According to HSE06//r2SCAN+rVV10, fluorinated rutile GeO2(110) (5.6 terminal F/nm², 5.6 bridging F/nm²) after replacement of 0.9 O/nm² with 2 F each (periodic surface cell, 1.07 nm² in area) (remark: a rebuilt layer, which a real surface needn't reach; sensitive to the slab's thickness) has a valence band maximum of the slab's upper half relative to vacuum of -10.39 eV and a vacuum-referenced CBM projected on the upper half of the slab of -6.45 eV.